{"formula": "gas-phase dissociative ionization e⁻ + Si(iBu)F3 → Si(iBu)F2⁺ + F + 2 e⁻", "xc": "PBE0-D3(BJ)//ωB97X-D3(BJ)", "remark": "not checked against measurements", "thermodynamic threshold (T = 0 K) [eV]": 13.82}
{"formula": "neutral Li atom interacting with a neutral Ni atom in vacuum", "case": "lowest electronic state found, the interaction energy over the bare nuclei's repulsion", "xc": "scalar-relativistic r²SCAN", "remark": "not checked against measurements", "screening function at r = 0.07 Å": 0.600, "screening function at r = 0.1 Å": 0.503, "screening function at r = 0.125 Å": 0.440, "screening function at r = 0.15 Å": 0.387, "screening function at r = 0.2 Å": 0.298, "screening function at r = 0.25 Å": 0.229}